Calculated properties

compound	symmetry	method	NN Te–O separation [Å]	NN Hg–O separation [Å]	NN Ca–O separation [Å]
CaHg2TeO6	R-3, #148	r²SCAN	1.94	2.21	2.32